Compound, Theory, γ_int [J m-2]
Er₃Si₅/aluminum phosphide (001), r2SCAN, 0.14
scandium phosphide/silicon (100), r2SCAN, 1.25
iridium oxide/6H-SiC (000-1), r2SCAN, -2.69
Pt3Pb on β-Ga2O3(001), r2SCAN, 1.51
Zr₆FeAl₂/3C-SiC (100), r2SCAN, 1.58
YPd3 on 3C-SiC(110), r2SCAN, 1.66
BaSi₆/CdZnTe₂ (001), r2SCAN, -0.93
LaGa₂/N-terminated diamond (110), r2SCAN, 4.63
V₃Ir/gallium phosphide (100), r2SCAN, 0.91
Co2B on AlN(0001), r2SCAN, 2.88
titanium silicon carbide/c-BN (001), r2SCAN, 0.59
MgIn on ZnO(0001), r2SCAN, -3.89
ScCo/indium phosphide (110), r2SCAN, -0.75
Na on CdSe(000-1), r2SCAN, -2.70
LaSi2 on InP(001), r2SCAN, -0.54
TiAl₂/aluminum nitride (0001), r2SCAN, 1.77
VNi₃/gallium nitride (0001), r2SCAN, 1.58
Hf3Si2 on Ge(111), r2SCAN, 0.34
hafnium digermanide/gallium phosphide (100), r2SCAN, 0.39
PdBi₂/germanium (100), r2SCAN, 0.65
Nb₃In/aluminum nitride (10-10), r2SCAN, 2.10
Zr₃In/cadmium selenide (0001), r2SCAN, -0.57
HfGa₃/SiGe (110), r2SCAN, 0.92
Cu on ZnO(000-1), r2SCAN, 1.35